Simulation summary

formula & space group & system & theory & result \\
\hline
ZrTaS4 & Cm & - & rVV10 & bulk modulus 47 GPa \\
ordered Al$_{1.5}$In$_{0.5}$S$_3$ & Cm & +3% biaxial strain in the (001) plane & DFT-HSE06 & calculated band gap 3.6 eV \\